[PBE] Ni₃AgCuIn [#187] (remark: doubtful: it includes the strain energy of another functional's geometry): formation energy = 0.16 eV/atom
[RPBE] Ga₂AlP₃ [#36], Cmc21-type order, 56% pairs of dissimilar atoms (remark: doubtful: it includes the strain energy of another functional's geometry): formation energy = -0.47 eV/atom
[PBE] Ta₁₀Ge₃Si₃ [#42]: formation energy = -0.46 eV/atom
[r²SCAN] YScSi₂O₇ [#15], C2-type order, 33% pairs of dissimilar atoms: formation energy = -3.46 eV/atom
[PBEsol] MgZnSe₂ [#160]: formation energy = -0.92 eV/atom
[PET-MAD-S 1.6 (machine-learned potential)] InBi [#129] (remark: doubtful: it includes the strain energy of another functional's geometry): formation energy = 0.00 eV/atom
[rev-vdW-DF2] HfZrN₂ [#12], C2/m-ordered (remark: doubtful: it includes the strain energy of another functional's geometry): formation energy = -1.97 eV/atom
[PBEsol] SiC [#194]: formation energy = 0.44 eV/atom; vs experiment: SiC (phase not stated): formation enthalpy -15 kcal/mol (298 K)
[PBEsol] Pb₃STe₂ [#164] (remark: doubtful: it includes the strain energy of another functional's geometry): formation energy = -0.39 eV/atom
[MACE-MPA-0 (machine-learned potential)] YAlO3 [R-3c], started as R-3c: formation energy = -3.43 eV/atom; vs experiment: YAlO3 (perovskite, Pnma): formation enthalpy -1813.4 kJ/mol, or -3.7589 eV/atom (298 K)
[PBE+U] Gd₂Ni₃Ge₅ [#72]: formation energy = -0.62 eV/atom
[PBE] Li₄Ag₂ZnGe [#160] (remark: doubtful: it includes the strain energy of another functional's geometry): formation energy = -0.26 eV/atom